Task: estimate the DFT-r2SCAN result for tetragonal Heusler Rh2FeSb.
Answer: Sb NQCC (absolute value) 37.0 MHz and highest pure quadrupole resonance frequency of antimony 11.1 MHz

Task: estimate the r²SCAN+rVV10 result for CrPSe3S (C2/m, monoclinic).
Answer: conduction-band effective mass 0.63 mₑ

Task: estimate the DFT-r2SCAN result for Sr2SiO4 (P21/m, monoclinic).
Answer: conduction-band effective mass 0.45 mₑ

Q: What does r²SCAN+rVV10 give for C10H16N2O4 (P21)?
A: The formation energy is -0.24 eV atom⁻¹.

Q: What does DFT-r2SCAN give for LaAuOS (P21)?
A: The hole effective mass along b is 1.4 mₑ, the hole effective mass at 5° from the a axis is 1.6 mₑ and the hole mass 5° off the ab-plane normal is 9.3 mₑ.

Q: What does r²SCAN+rVV10 give for C5H10F2N2 (C2/c, monoclinic)?
A: The formation energy is -0.38 eV atom⁻¹.

Q: What does DFT-HSE06 give for NaZnAsO4·2H2O (P-1, triclinic)?
A: The calculated band gap is 5.28 eV.

Q: What does DFT-r2SCAN give for Cu8Ga2Si (C2/m)?
A: The single-crystal elastic constant C46 is 3.3 GPa.

Q: What does r²SCAN+rVV10 give for Tl3CeSm2S6 (C2/m, monoclinic)?
A: The formation energy is -1.70 eV atom⁻¹.

Q: What does r²SCAN+rVV10 give for YCl3·6H2O (P2/c, monoclinic)?
A: The calculated band gap is 6.06 eV.

Q: What does DFT-r2SCAN give for NbVAs (Pnma, orthorhombic)?
A: The unscreened Drude plasma frequency ħω_p is 3.81 eV, the smallest eigenvalue of the unscreened plasma frequency tensor is 3.60 eV, the energy of the lowest-lying plasmon is 21.37 eV, the plasmonic quality factor −ε1/ε2 at 633 nm is 0.11, the solar absorptivity of the opaque material is 39 % and the VLT (10 nm film) is 22 %.

Q: What does DFT-r2SCAN give for MgHfAu2 (Fm-3m, cubic)?
A: The number of electrons in occupied 5d states per Hf atom is 3.4, the occupied Hf 5d band center relative to the Fermi level is -2.77 eV, the number of electrons in occupied 5d states per Au atom is 9.6 and the occupied Au 5d band center relative to the Fermi level is -5.32 eV.